Q: What does r2SCAN give for a PdBaP(11-20) slab (P-6m2) (4.2 Å film)?
A: The ⟨dNN⟩ is 2.591 Å, the separation of the film's two opposite outermost atomic planes is 2.376 Å and the minimum nearest-neighbour distance is 2.218 Å.

Q: What does r2SCAN give for the (11-20) surface of SrLaZn2Si2 (P-3m1) (10.5 Å film)?
A: The ⟨dNN⟩ is 2.660 Å, the separation of the film's two opposite outermost atomic planes is 8.699 Å and the minimum nearest-neighbour distance is 2.347 Å.

Task: estimate the r2SCAN result for the (100) surface of ZrMoO4 (Cmmm) (10.0 Å film).
Answer: ⟨dNN⟩ 1.981 Å, separation of the film's two opposite outermost atomic planes 9.259 Å and minimum nearest-neighbour distance 1.892 Å

Q: What does r2SCAN give for a MoUC2(001) slab (Pnma) (16.5 Å film)?
A: The ⟨dNN⟩ is 2.158 Å, the separation of the film's two opposite outermost atomic planes is 15.82 Å and the minimum nearest-neighbour distance is 1.972 Å.